{"compound": "hydrolytic cleavage of the zirconium–oxygen bond of the ZrO2 model compound Zr(OH)3-OZr(OH)3 facilitated by aqueous NH3", "system": "3 extra explicit H2O, [etchant] = 1 M, hydrolysis pathway", "method": "ωB97M-V/SMD//B3LYP-D4", "remark": "this method missed its lab check; rough, as its top isn't a saddle; the metal has fewer neighbors than in many solids, so may react far more easily than its film; the metal may hold too few waters; ωB97M-V's barriers on metals are below measured ones; forms with a further bridge, which can be much lower, were left out", "solvation part of ΔG_act (continuum model, T = 25 °C) [kJ mol⁻¹]": -1.2, "ZPE correction to the activation free energy at 25 °C [kJ mol⁻¹]": 1.5, "thermal enthalpy contribution to the Gibbs free energy of activation at 25 °C [kJ mol⁻¹]": 0.6, "entropic barrier −TΔS‡ at 25 °C [kJ mol⁻¹]": -2.7}